At the r2SCAN+rVV10 on rescaled PBEsol geometries level, cleavage along a (0001) plane doped with Ge at Co sites in hexagonal Co (cobalt metal) [P6<sub>3</sub>/mmc] (4.78 Ge atoms/nm² (1 per 4 primitive surface cells), charge-neutral supercell, cleaved between atomic layers 1.98 Å apart) (remark: not checked against measurements) shows a change in the rigid work of separation per Ge atom (from the pure crystal's) of -1.20 eV, a peak traction (in rigid separation, estimated at PBEsol's peak opening) of 30.0 GPa and a relative change in the peak traction (from the pure crystal's, estimated at PBEsol's peak opening) of -18.7 %.
According to r2SCAN+rVV10 on r2SCAN geometries, cleavage through a sheet of Ge on Rh sites in the (111) plane of Rh [Fm-3m] (4.0 Ge per nm² or 1 per 4 primitive cells of the plane, neutral cell, cut between atomic planes 2.19 Å apart) (remark: not checked against measurements) has a change in the rigid work of separation per Ge atom (from the pure crystal's) of -0.83 eV, a peak traction (in rigid separation, estimated at r2SCAN's peak opening) of 33.4 GPa and a relative change in the peak traction (from the pure crystal's, estimated at r2SCAN's peak opening) of -9.9 %.